Relaxed structures from a DFT study of the etch step (*NH)SiF(CH3)2 + HCl(g) → *NH2 + SiClF(CH3)2(g) (HCl breaking the last Si-N back bond) on α-cristobalite SiO2(101) with 4.9 single silanols per nm²

They can include metastable forms, forms that only their symmetry keeps from distorting, and reference structures, such as a clean host or a free molecule. Many lattices were held, and may come from another functional. Learned potentials proposed many of the starting structures, and made any amorphous part.

A slab (2 C, 1 Cl, 1 F, 23 H, 1 N, 63 O and 33 Si atoms), relaxed in r2SCAN+rVV10 with the first 40 atoms held:
124
Lattice="12.8567 0 0 -2.0524 12.6918 0 0 0 27.5" pbc="T T F"
H 7.08 2.814 6
H 3.353 5.987 6
H -0.375 9.16 6
H 8.755 12.333 6
H 1.73 0.184 6.474
H 10.859 3.357 6.474
H 7.132 6.53 6.474
H 3.405 9.703 6.474
O 5.86 1.102 7.332
O 2.133 4.275 7.332
O 11.262 7.448 7.332
O 7.535 10.621 7.332
Si 6.589 2.542 7.355
Si 2.862 5.715 7.355
Si -0.866 8.888 7.355
Si 8.264 12.061 7.355
Si 2.254 0.295 7.843
O 9.267 0.518 7.773
Si 11.383 3.467 7.843
O 5.539 3.691 7.773
Si 7.656 6.64 7.843
O 1.812 6.864 7.773
Si 3.929 9.813 7.843
O 10.941 10.037 7.773
O 0 2.816 7.898
O 9.129 5.989 7.898
O 5.402 9.162 7.898
O 1.675 12.335 7.898
Si 5.232 0.017 8.345
O 2.383 1.84 8.29
Si 1.505 3.19 8.345
O 11.512 5.013 8.29
Si 10.634 6.363 8.345
O 7.785 8.186 8.29
Si 6.907 9.536 8.345
O 4.058 11.358 8.29
O 7.806 2.577 8.414
O 4.078 5.75 8.414
O 0.351 8.923 8.414
O 9.481 12.096 8.414
Si 1.646 8.065 8.849
Si 9.104 1.722 8.85
O 10.41 2.671 8.868
Si 5.377 4.895 8.854
O 6.682 5.847 8.864
O 2.954 9.018 8.866
Si 10.78 11.237 8.853
O -0.772 12.192 8.865
O 5.276 0.655 9.824
O 1.531 3.801 9.842
O 10.696 6.992 9.822
O 6.916 10.157 9.839
O 1.406 7.493 10.336
O 10.58 10.661 10.348
O 8.895 1.16 10.356
O 5.181 4.334 10.356
O 1.798 11.644 11.229
Si 4.608 0.379 11.257
O 0.117 2.127 11.283
Si 0.895 3.547 11.304
O 9.259 5.325 11.253
Si 10.061 6.737 11.276
O 5.583 8.442 11.327
Si 6.346 9.859 11.317
O 3.591 1.569 11.619
O 9.05 7.95 11.593
O -0.106 4.753 11.672
O 5.296 11.045 11.712
Si 1.982 7.648 11.84
Si 9.445 1.352 11.867
Si 5.71 4.502 11.879
O 3.448 6.988 11.905
Si -1.748 10.833 11.87
O 10.892 0.673 12.037
O 7.186 3.866 12.029
O -0.269 10.2 12.026
O 2.131 9.214 12.248
O 9.556 2.898 12.307
O 5.818 6.042 12.348
Si 1.268 10.568 12.329
O -1.615 12.395 12.275
O 5.793 0.382 12.372
Si 12.423 1.064 12.381
O 2.061 3.512 12.432
Si 8.714 4.28 12.369
O 11.224 6.74 12.393
Si 4.932 7.401 12.4
O 7.529 9.919 12.408
Si 5.089 12.275 12.714
O 8.402 0.561 12.847
Si 3.411 2.7 12.773
O 4.693 3.677 12.831
Si -0.307 5.905 12.808
O 0.977 6.885 12.841
Si 8.841 9.03 12.783
O 10.102 10.047 12.852
O 1.545 11.187 13.821
O 12.466 1.684 13.875
O 8.939 4.89 13.857
O 4.792 8.045 13.861
H 8.714 5.817 14.027
H 1.115 12.027 14.029
O 8.635 8.18 14.139
O 3.181 1.966 14.208
H 0.425 2.069 14.211
O -0.474 5.274 14.285
H 3.885 11.054 14.257
N 4.762 11.591 14.344
H 5.5 8.397 14.441
H 11.512 4.923 14.5
H 5.495 10.86 14.657
H 3.965 1.853 14.76
H 8.072 8.61 14.826
F 5.651 1.118 15.329
H 8.622 1.339 15.404
Cl 6.565 9.665 15.772
Si 4.598 12.647 15.829
C 8.281 0.686 16.21
H 6.967 12.583 16.355
H 2.774 11.283 16.715
H 8.226 1.276 17.13
C 3.738 11.64 17.093
H 4.348 10.771 17.356
H 3.555 12.225 17.998

A slab (2 C, 1 Cl, 1 F, 23 H, 1 N, 63 O and 33 Si atoms), relaxed in r2SCAN+rVV10 with the first 40 atoms held:
124
Lattice="12.8567 0 0 -2.0524 12.6918 0 0 0 27.5" pbc="T T F"
H 7.08 2.814 6
H 3.353 5.987 6
H -0.375 9.16 6
H 8.755 12.333 6
H 1.73 0.184 6.474
H 10.859 3.357 6.474
H 7.132 6.53 6.474
H 3.405 9.703 6.474
O 5.86 1.102 7.332
O 2.133 4.275 7.332
O 11.262 7.448 7.332
O 7.535 10.621 7.332
Si 6.589 2.542 7.355
Si 2.862 5.715 7.355
Si -0.866 8.888 7.355
Si 8.264 12.061 7.355
Si 2.254 0.295 7.843
O 9.267 0.518 7.773
Si 11.383 3.467 7.843
O 5.539 3.691 7.773
Si 7.656 6.64 7.843
O 1.812 6.864 7.773
Si 3.929 9.813 7.843
O 10.941 10.037 7.773
O 0 2.816 7.898
O 9.129 5.989 7.898
O 5.402 9.162 7.898
O 1.675 12.335 7.898
Si 5.232 0.017 8.345
O 2.383 1.84 8.29
Si 1.505 3.19 8.345
O 11.512 5.013 8.29
Si 10.634 6.363 8.345
O 7.785 8.186 8.29
Si 6.907 9.536 8.345
O 4.058 11.358 8.29
O 7.806 2.577 8.414
O 4.078 5.75 8.414
O 0.351 8.923 8.414
O 9.481 12.096 8.414
Si 9.109 1.722 8.85
Si 1.649 8.06 8.85
O 10.409 2.678 8.867
Si 5.379 4.893 8.853
O 6.68 5.851 8.865
O 2.949 9.023 8.867
Si 10.781 11.237 8.856
O -0.772 12.193 8.867
O 5.214 0.648 9.828
O 1.536 3.844 9.818
O 10.661 7.015 9.819
O 6.897 10.189 9.828
O 5.205 4.308 10.349
O 1.458 7.43 10.323
O 8.933 1.15 10.353
O 10.586 10.668 10.356
O 0.137 2.153 11.237
O 9.201 5.358 11.228
Si 4.569 0.467 11.291
Si 0.874 3.596 11.263
Si 9.992 6.772 11.262
O 5.454 8.533 11.252
Si 6.258 9.934 11.286
O 1.73 11.752 11.389
O 3.587 1.694 11.634
O -0.178 4.778 11.589
O 8.977 7.98 11.596
O 5.237 11.134 11.689
Si 9.458 1.383 11.87
Si 5.696 4.544 11.877
Si 1.944 7.656 11.852
Si 11.083 10.856 11.89
O 10.92 0.762 12.109
O 7.162 3.914 12.13
O 3.417 7.045 12.101
O -0.31 10.217 12.107
O 9.555 2.946 12.247
O 5.833 6.115 12.217
O 2.068 9.233 12.154
O -1.63 12.42 12.276
O 5.798 0.517 12.351
Si 12.47 1.121 12.38
O 2.027 3.663 12.395
Si 8.704 4.314 12.371
O 11.153 6.784 12.388
Si 4.951 7.459 12.369
O 7.429 9.958 12.398
Si 1.234 10.588 12.413
Si -0.389 5.906 12.739
Si 5.056 12.363 12.715
O 8.408 0.596 12.828
Si 3.354 2.823 12.786
O 4.639 3.805 12.85
O 0.893 6.89 12.818
Si 8.751 9.092 12.757
O 10.023 10.087 12.842
O -0.171 1.817 13.835
O 8.93 4.994 13.834
O 5.135 8.109 13.846
O 1.554 10.977 13.946
H 0.718 1.755 14.212
O 3.011 2.153 14.216
H 9.833 4.942 14.182
O -0.75 5.193 14.157
H 6.034 8.1 14.204
O 8.397 8.365 14.168
H -0.342 4.341 14.35
H 8.781 7.496 14.336
H 3.836 11.135 14.26
N 4.686 11.711 14.341
H 1.697 11.871 14.293
H 3.694 1.6 14.644
H 7.44 2.23 14.634
H 5.448 11.111 14.669
F 4.807 0.378 15.068
H 5.859 2.667 15.307
C 6.769 2.092 15.485
Si 6.451 0.282 15.777
Cl 6.559 12.545 16.26
H 7.294 2.498 16.353
H 3.62 11.136 17.202
C 3.737 12.217 17.339
H 2.751 12.621 17.579
H 4.418 12.366 18.175

A slab (2 C, 1 Cl, 1 F, 23 H, 1 N, 63 O and 33 Si atoms), relaxed in r2SCAN+rVV10 with the first 40 atoms held:
124
Lattice="12.8567 0 0 -2.0524 12.6918 0 0 0 27.5" pbc="T T F"
H 7.08 2.814 6
H 3.353 5.987 6
H -0.375 9.16 6
H 8.755 12.333 6
H 1.73 0.184 6.474
H 10.859 3.357 6.474
H 7.132 6.53 6.474
H 3.405 9.703 6.474
O 5.86 1.102 7.332
O 2.133 4.275 7.332
O 11.262 7.448 7.332
O 7.535 10.621 7.332
Si 6.589 2.542 7.355
Si 2.862 5.715 7.355
Si -0.866 8.888 7.355
Si 8.264 12.061 7.355
Si 2.254 0.295 7.843
O 9.267 0.518 7.773
Si 11.383 3.467 7.843
O 5.539 3.691 7.773
Si 7.656 6.64 7.843
O 1.812 6.864 7.773
Si 3.929 9.813 7.843
O 10.941 10.037 7.773
O 0 2.816 7.898
O 9.129 5.989 7.898
O 5.402 9.162 7.898
O 1.675 12.335 7.898
Si 5.232 0.017 8.345
O 2.383 1.84 8.29
Si 1.505 3.19 8.345
O 11.512 5.013 8.29
Si 10.634 6.363 8.345
O 7.785 8.186 8.29
Si 6.907 9.536 8.345
O 4.058 11.358 8.29
O 7.806 2.577 8.414
O 4.078 5.75 8.414
O 0.351 8.923 8.414
O 9.481 12.096 8.414
Si 9.109 1.722 8.847
O 10.409 2.678 8.867
Si 5.379 4.892 8.854
O 6.68 5.851 8.865
Si 1.65 8.064 8.855
O 2.953 9.022 8.866
Si 10.776 11.236 8.851
O -0.772 12.187 8.868
O 5.226 0.628 9.838
O 1.546 3.834 9.823
O 10.662 7.012 9.82
O 6.914 10.182 9.829
O 8.934 1.144 10.347
O 1.459 7.477 10.347
O 10.53 10.657 10.337
O 5.21 4.308 10.351
O 0.174 2.116 11.233
O 9.224 5.33 11.222
O 5.492 8.5 11.247
Si 4.595 0.413 11.305
Si 0.903 3.562 11.274
Si 10.007 6.748 11.265
Si 6.282 9.908 11.283
O 1.786 11.684 11.393
O -0.154 4.737 11.615
O 8.98 7.942 11.62
O 3.603 1.629 11.658
O 5.256 11.104 11.68
Si 9.485 1.365 11.855
Si 5.709 4.52 11.881
Si 1.949 7.666 11.882
Si 11.079 10.815 11.853
O -0.319 10.142 11.959
O 10.946 0.734 12.068
O 7.18 3.895 12.119
O 3.428 7.051 12.092
O 9.581 2.924 12.245
O 5.832 6.088 12.248
O 2.067 9.226 12.278
O -1.608 12.371 12.255
O 5.824 0.466 12.369
Si 12.496 1.074 12.363
O 2.059 3.614 12.404
Si 8.724 4.289 12.366
O 11.174 6.754 12.384
Si 4.964 7.443 12.37
O 7.449 9.94 12.4
Si 1.172 10.571 12.413
Si -0.372 5.877 12.749
Si 5.099 12.331 12.708
O 8.442 0.575 12.819
Si 3.382 2.77 12.799
O 4.666 3.754 12.846
O 0.912 6.858 12.828
Si 8.765 9.068 12.767
O 10.045 10.051 12.839
O -0.163 1.755 13.827
O 8.943 4.966 13.831
O 5.139 8.117 13.841
O 1.147 11.084 13.934
H 0.707 1.648 14.235
O 3.059 2.109 14.239
H 9.844 4.914 14.183
O -0.743 5.18 14.173
H 6.035 8.11 14.206
O 8.399 8.367 14.188
H 4.104 10.947 14.302
N 4.841 11.657 14.349
H 1.738 11.755 14.316
H -0.318 4.34 14.385
H 8.794 7.51 14.382
H 7.103 2.204 14.516
H 3.708 1.49 14.619
H 5.698 11.187 14.659
F 4.853 0.171 15.029
C 6.652 2.02 15.496
H 5.691 2.54 15.517
Si 6.475 0.192 15.787
H 7.323 2.456 16.237
Cl 6.597 12.605 16.322
H 4.048 10.996 17.313
C 3.808 12.064 17.336
H 2.73 12.171 17.459
H 4.326 12.473 18.205

A slab (2 C, 1 Cl, 1 F, 23 H, 1 N, 63 O and 33 Si atoms), relaxed in r2SCAN+rVV10 with the first 40 atoms held:
124
Lattice="12.8567 0 0 -2.0524 12.6918 0 0 0 27.5" pbc="T T F"
H 7.08 2.814 6
H 3.353 5.987 6
H -0.375 9.16 6
H 8.755 12.333 6
H 1.73 0.184 6.474
H 10.859 3.357 6.474
H 7.132 6.53 6.474
H 3.405 9.703 6.474
O 5.86 1.102 7.332
O 2.133 4.275 7.332
O 11.262 7.448 7.332
O 7.535 10.621 7.332
Si 6.589 2.542 7.355
Si 2.862 5.715 7.355
Si -0.866 8.888 7.355
Si 8.264 12.061 7.355
Si 2.254 0.295 7.843
O 9.267 0.518 7.773
Si 11.383 3.467 7.843
O 5.539 3.691 7.773
Si 7.656 6.64 7.843
O 1.812 6.864 7.773
Si 3.929 9.813 7.843
O 10.941 10.037 7.773
O 0 2.816 7.898
O 9.129 5.989 7.898
O 5.402 9.162 7.898
O 1.675 12.335 7.898
Si 5.232 0.017 8.345
O 2.383 1.84 8.29
Si 1.505 3.19 8.345
O 11.512 5.013 8.29
Si 10.634 6.363 8.345
O 7.785 8.186 8.29
Si 6.907 9.536 8.345
O 4.058 11.358 8.29
O 7.806 2.577 8.414
O 4.078 5.75 8.414
O 0.351 8.923 8.414
O 9.481 12.096 8.414
Si 5.378 4.892 8.85
Si 9.105 1.719 8.855
O 10.408 2.675 8.866
O 6.681 5.848 8.865
Si 1.651 8.064 8.854
O 2.953 9.02 8.865
Si 10.781 11.238 8.855
O -0.774 12.196 8.866
O 5.233 0.668 9.822
O 1.525 3.84 9.818
O 10.657 7.009 9.822
O 6.914 10.184 9.822
O 5.192 4.309 10.347
O 1.463 7.469 10.345
O 8.915 1.148 10.356
O 10.596 10.668 10.357
O 0.066 2.179 11.233
O 9.185 5.361 11.235
O 5.445 8.542 11.247
Si 4.585 0.443 11.281
Si 0.843 3.601 11.254
Si 9.975 6.777 11.259
Si 6.239 9.955 11.266
O 1.754 11.715 11.281
O 3.567 1.654 11.623
O -0.183 4.807 11.575
O 8.963 7.99 11.584
O 5.225 11.164 11.607
Si 9.384 1.366 11.893
Si 5.662 4.547 11.877
Si 1.927 7.697 11.882
Si 11.068 10.884 11.895
O 10.858 0.765 12.148
O 3.398 7.085 12.15
O 7.13 3.937 12.158
O 5.788 6.115 12.227
O 2.047 9.265 12.225
O -0.318 10.281 12.154
O 9.504 2.937 12.258
O -1.68 12.452 12.267
O 5.77 0.501 12.38
Si 12.407 1.142 12.377
O 2.002 3.642 12.382
Si 8.68 4.318 12.377
O 11.13 6.793 12.394
Si 4.942 7.484 12.375
O 7.408 9.971 12.385
Si 1.234 10.651 12.401
Si -0.405 5.921 12.733
Si 8.73 9.11 12.735
Si 3.325 2.789 12.754
O 4.607 3.781 12.841
O 0.869 6.912 12.829
O 10.005 10.099 12.835
Si 5.003 12.277 12.77
O 8.334 0.593 12.852
O -0.213 1.842 13.834
O 8.927 5 13.84
O 5.181 8.132 13.851
O 1.474 11.273 13.878
H 9.85 4.99 14.14
O -0.765 5.179 14.141
O 8.37 8.378 14.149
H 0.692 1.782 14.175
O 2.959 2.135 14.196
H 6.101 8.144 14.154
H 2.408 11.319 14.155
N 4.631 11.44 14.204
H -0.404 4.295 14.279
H 8.774 7.52 14.321
H 4.938 10.475 14.278
H 3.519 1.434 14.556
H 6.392 3.242 14.666
H 7.624 2.002 14.932
H 4.672 11.892 15.107
C 6.95 2.701 15.435
F 4.914 0.804 15.666
H 7.561 3.424 15.98
Si 5.786 1.839 16.559
H 3.999 3.477 16.784
C 4.612 2.906 17.488
Cl 6.825 0.613 17.841
H 3.949 2.309 18.118
H 5.149 3.611 18.126

A slab (2 C, 1 Cl, 1 F, 23 H, 1 N, 63 O and 33 Si atoms), relaxed in r2SCAN+rVV10 with the first 40 atoms held:
124
Lattice="12.8567 0 0 -2.0524 12.6918 0 0 0 27.5" pbc="T T F"
H 7.08 2.814 6
H 3.353 5.987 6
H -0.375 9.16 6
H 8.755 12.333 6
H 1.73 0.184 6.474
H 10.859 3.357 6.474
H 7.132 6.53 6.474
H 3.405 9.703 6.474
O 5.86 1.102 7.332
O 2.133 4.275 7.332
O 11.262 7.448 7.332
O 7.535 10.621 7.332
Si 6.589 2.542 7.355
Si 2.862 5.715 7.355
Si -0.866 8.888 7.355
Si 8.264 12.061 7.355
Si 2.254 0.295 7.843
O 9.267 0.518 7.773
Si 11.383 3.467 7.843
O 5.539 3.691 7.773
Si 7.656 6.64 7.843
O 1.812 6.864 7.773
Si 3.929 9.813 7.843
O 10.941 10.037 7.773
O 0 2.816 7.898
O 9.129 5.989 7.898
O 5.402 9.162 7.898
O 1.675 12.335 7.898
Si 5.232 0.017 8.345
O 2.383 1.84 8.29
Si 1.505 3.19 8.345
O 11.512 5.013 8.29
Si 10.634 6.363 8.345
O 7.785 8.186 8.29
Si 6.907 9.536 8.345
O 4.058 11.358 8.29
O 7.806 2.577 8.414
O 4.078 5.75 8.414
O 0.351 8.923 8.414
O 9.481 12.096 8.414
Si 9.107 1.722 8.847
O 10.409 2.677 8.864
Si 5.378 4.891 8.855
O 6.68 5.847 8.866
Si 1.651 8.068 8.861
O 2.957 9.019 8.866
Si 10.774 11.237 8.852
O -0.772 12.185 8.868
O 5.278 0.627 9.84
O 1.536 3.819 9.829
O 10.668 7.005 9.822
O 6.924 10.167 9.829
O 8.915 1.15 10.342
O 10.507 10.67 10.339
O 5.183 4.312 10.353
O 1.462 7.535 10.379
O 0.121 2.102 11.232
O 9.199 5.319 11.201
O 5.496 8.475 11.249
O 1.778 11.613 11.218
Si 4.609 0.341 11.278
Si 0.882 3.532 11.273
Si 9.988 6.734 11.254
Si 6.274 9.897 11.275
O 3.578 1.542 11.607
O -0.152 4.725 11.618
O 8.959 7.925 11.598
O 5.25 11.094 11.634
Si 9.406 1.367 11.868
Si 5.657 4.494 11.893
Si 1.915 7.702 11.929
Si 11.032 10.823 11.862
O -0.347 10.19 11.957
O 10.87 0.739 12.098
O 7.141 3.903 12.127
O 3.397 7.11 12.159
O 9.535 2.928 12.262
O 5.75 6.054 12.3
O -1.687 12.375 12.296
O 5.745 0.341 12.437
Si 12.418 1.082 12.374
O 2.049 3.55 12.395
Si 8.686 4.297 12.356
O 11.147 6.727 12.383
Si 4.951 7.454 12.395
O 2.001 9.251 12.403
O 7.439 9.923 12.395
Si 1.152 10.627 12.352
O 8.33 0.61 12.802
Si 3.359 2.667 12.754
O 4.631 3.668 12.835
Si -0.394 5.86 12.75
O 0.875 6.859 12.84
Si 8.743 9.038 12.76
O 10.035 10.005 12.838
Si 5.066 12.23 12.774
O -0.228 1.799 13.825
O 8.907 5.009 13.81
O 1.147 11.446 13.754
O 5.189 8.148 13.853
H 3.236 0.984 14.213
H 0.661 1.727 14.2
O 3.049 1.933 14.174
H 9.813 4.967 14.152
O -0.755 5.141 14.168
H 6.106 8.136 14.169
O 8.374 8.287 14.159
H -0.425 4.243 14.301
H 8.691 7.381 14.264
H 4.969 10.447 14.254
N 5.002 11.466 14.307
H 1.785 11.292 14.465
H 7.004 11.625 14.764
H 6.243 1.748 14.893
Cl 8.205 11.801 15.241
H 7.806 1.518 15.693
C 6.739 1.283 15.752
F 2.811 11.896 15.826
Si 4.422 12.151 15.785
H 6.336 1.746 16.656
H 4.943 10.172 17.141
C 5.091 11.251 17.247
H 6.162 11.433 17.365
H 4.583 11.569 18.162

A slab (2 C, 1 Cl, 1 F, 23 H, 1 N, 63 O and 33 Si atoms), relaxed in r2SCAN+rVV10 with the first 40 atoms held:
124
Lattice="12.8567 0 0 -2.0524 12.6918 0 0 0 27.5" pbc="T T F"
H 7.08 2.814 6
H 3.353 5.987 6
H -0.375 9.16 6
H 8.755 12.333 6
H 1.73 0.184 6.474
H 10.859 3.357 6.474
H 7.132 6.53 6.474
H 3.405 9.703 6.474
O 5.86 1.102 7.332
O 2.133 4.275 7.332
O 11.262 7.448 7.332
O 7.535 10.621 7.332
Si 6.589 2.542 7.355
Si 2.862 5.715 7.355
Si -0.866 8.888 7.355
Si 8.264 12.061 7.355
Si 2.254 0.295 7.843
O 9.267 0.518 7.773
Si 11.383 3.467 7.843
O 5.539 3.691 7.773
Si 7.656 6.64 7.843
O 1.812 6.864 7.773
Si 3.929 9.813 7.843
O 10.941 10.037 7.773
O 0 2.816 7.898
O 9.129 5.989 7.898
O 5.402 9.162 7.898
O 1.675 12.335 7.898
Si 5.232 0.017 8.345
O 2.383 1.84 8.29
Si 1.505 3.19 8.345
O 11.512 5.013 8.29
Si 10.634 6.363 8.345
O 7.785 8.186 8.29
Si 6.907 9.536 8.345
O 4.058 11.358 8.29
O 7.806 2.577 8.414
O 4.078 5.75 8.414
O 0.351 8.923 8.414
O 9.481 12.096 8.414
Si 9.109 1.722 8.846
O 10.409 2.678 8.865
Si 5.379 4.893 8.853
O 6.681 5.849 8.865
Si 1.65 8.065 8.857
O 2.953 9.021 8.866
Si 10.773 11.236 8.852
O -0.772 12.185 8.868
O 5.236 0.622 9.845
O 1.543 3.825 9.827
O 10.675 7.014 9.817
O 6.92 10.18 9.826
O 8.932 1.149 10.345
O 10.506 10.66 10.334
O 5.206 4.316 10.355
O 1.466 7.487 10.356
O 0.166 2.1 11.242
O 9.223 5.327 11.199
O 5.483 8.505 11.243
Si 4.615 0.394 11.316
Si 0.897 3.545 11.274
Si 10.004 6.746 11.253
Si 6.278 9.916 11.277
O 1.793 11.666 11.37
O -0.157 4.723 11.614
O 8.972 7.934 11.597
O 3.609 1.607 11.67
O 5.261 11.117 11.655
Si 9.456 1.37 11.861
Si 5.701 4.529 11.884
Si 1.939 7.672 11.898
O -0.335 10.143 11.92
Si 11.055 10.805 11.85
O 10.918 0.739 12.085
O 7.174 3.912 12.129
O 3.421 7.069 12.126
O 9.573 2.933 12.247
O 5.814 6.094 12.262
O 2.041 9.228 12.315
O -1.643 12.358 12.271
O 5.81 0.441 12.413
Si 12.47 1.065 12.372
O 2.058 3.598 12.401
Si 8.722 4.3 12.354
O 11.165 6.742 12.38
Si 4.962 7.462 12.377
O 7.447 9.929 12.392
Si 1.147 10.576 12.391
Si -0.381 5.866 12.743
O 8.398 0.608 12.815
Si 3.384 2.759 12.79
O 4.666 3.745 12.848
O 0.901 6.847 12.829
Si 8.753 9.046 12.759
O 10.044 10.015 12.838
Si 5.094 12.281 12.764
O -0.179 1.755 13.834
O 8.95 5 13.811
O 5.167 8.145 13.845
O 1.028 11.149 13.892
H 9.861 4.97 14.141
H 0.701 1.655 14.223
O 3.046 2.12 14.244
O -0.752 5.157 14.165
H 6.08 8.158 14.17
O 8.385 8.294 14.157
H -0.375 4.284 14.332
H 8.708 7.39 14.264
H 4.804 10.579 14.336
H 1.742 11.609 14.347
N 4.936 11.589 14.328
H 3.67 1.51 14.657
H 6.883 2.018 14.821
H 6.895 11.609 14.863
F 4.776 0.023 15.442
Cl 8.08 11.699 15.4
C 7.108 1.464 15.739
Si 4.333 12.463 15.69
H 8.195 1.427 15.847
H 6.696 2.031 16.578
H 3.955 10.474 17.075
C 4.465 11.433 17.209
H 5.514 11.23 17.437
H 4.018 11.934 18.071

A slab (2 C, 1 Cl, 1 F, 23 H, 1 N, 63 O and 33 Si atoms), relaxed in r2SCAN+rVV10 with the first 40 atoms held:
124
Lattice="12.8567 0 0 -2.0524 12.6918 0 0 0 27.5" pbc="T T F"
H 7.08 2.814 6
H 3.353 5.987 6
H -0.375 9.16 6
H 8.755 12.333 6
H 1.73 0.184 6.474
H 10.859 3.357 6.474
H 7.132 6.53 6.474
H 3.405 9.703 6.474
O 5.86 1.102 7.332
O 2.133 4.275 7.332
O 11.262 7.448 7.332
O 7.535 10.621 7.332
Si 6.589 2.542 7.355
Si 2.862 5.715 7.355
Si -0.866 8.888 7.355
Si 8.264 12.061 7.355
Si 2.254 0.295 7.843
O 9.267 0.518 7.773
Si 11.383 3.467 7.843
O 5.539 3.691 7.773
Si 7.656 6.64 7.843
O 1.812 6.864 7.773
Si 3.929 9.813 7.843
O 10.941 10.037 7.773
O 0 2.816 7.898
O 9.129 5.989 7.898
O 5.402 9.162 7.898
O 1.675 12.335 7.898
Si 5.232 0.017 8.345
O 2.383 1.84 8.29
Si 1.505 3.19 8.345
O 11.512 5.013 8.29
Si 10.634 6.363 8.345
O 7.785 8.186 8.29
Si 6.907 9.536 8.345
O 4.058 11.358 8.29
O 7.806 2.577 8.414
O 4.078 5.75 8.414
O 0.351 8.923 8.414
O 9.481 12.096 8.414
Si 9.099 1.718 8.848
Si 5.381 4.894 8.848
O 10.41 2.665 8.869
O 6.682 5.851 8.864
Si 1.651 8.064 8.855
O 2.953 9.021 8.866
Si 10.777 11.238 8.856
O -0.772 12.19 8.867
O 5.24 0.64 9.837
O 1.556 3.807 9.834
O 10.675 7.009 9.822
O 6.942 10.189 9.817
O 8.84 1.147 10.338
O 5.212 4.319 10.348
O 1.468 7.471 10.349
O 10.553 10.677 10.354
O 9.296 5.272 11.213
O 5.49 8.515 11.214
Si 4.656 0.411 11.323
O 0.186 2.109 11.292
Si 0.933 3.544 11.294
Si 10.032 6.715 11.266
Si 6.289 9.923 11.262
O 1.835 11.681 11.363
O -0.119 4.728 11.616
O 8.972 7.877 11.63
O 5.271 11.12 11.625
O 3.644 1.616 11.694
Si 9.418 1.315 11.835
O 10.89 0.668 11.915
Si 5.731 4.554 11.864
Si 1.962 7.665 11.881
Si 11.069 10.823 11.884
O -0.303 10.209 12.009
O 7.194 3.918 12.099
O 3.445 7.061 12.102
O 5.864 6.121 12.228
Si 12.397 1.067 12.349
O 9.556 2.863 12.273
Si 4.984 7.469 12.348
O 2.068 9.226 12.268
O -1.692 12.37 12.35
O 5.869 0.465 12.396
O 2.096 3.6 12.417
Si 8.746 4.258 12.359
O 11.201 6.741 12.385
O 7.463 9.917 12.374
Si 1.213 10.594 12.399
Si -0.344 5.864 12.75
Si 3.442 2.778 12.799
O 4.68 3.818 12.841
O 0.932 6.854 12.836
Si 8.759 9.027 12.755
O 10.061 9.98 12.83
Si 5.083 12.226 12.795
O 8.453 0.505 12.865
O 12.454 1.84 13.786
O 8.965 4.959 13.816
O 5.185 8.151 13.818
O 1.236 11.159 13.915
H 6.098 8.16 14.145
O 3.3 2.054 14.243
H -0.396 4.213 14.247
H 9.873 4.935 14.153
O -0.691 5.131 14.166
O 8.378 8.325 14.177
H 4.875 10.406 14.175
H 2.061 11.53 14.246
H 8.711 7.43 14.32
N 4.824 11.421 14.267
H 7.588 12.586 14.417
H 12.095 1.33 14.525
H 3.215 2.61 15.021
Cl 8.567 12.147 15.144
H 4.632 0.486 15.709
F 7.648 0.637 15.933
Si 4.731 11.974 15.901
C 3.022 12.467 16.415
H 2.352 11.605 16.497
H 6.515 10.503 16.736
H 4.922 9.755 16.925
C 5.474 10.696 17.009
H 5.104 0.259 17.397
H 5.445 11.005 18.057
